Simulation summary

compound, symmetry, system, theory, distance from Mn to O (the 2 nearest O) [Å], stretching force constant between Mn and O (the 2 nearest O) [eV/Å²], distance from Mn to O (the 3rd nearest O) [Å], stretching force constant between Mn and O (the 3rd nearest O) [eV/Å²], distance from Mn to O (the 4th nearest O) [Å], stretching force constant between Mn and O (the 4th nearest O) [eV/Å²]
β-gallium sesquioxide, "C2/m, no. 12", "point defect Mn_Ga, octahedral Ga site, charge state +1, 3 unpaired electrons", DFT (r2SCAN), 1.88, 7.9, 1.89, 7.2, 1.94, 5.2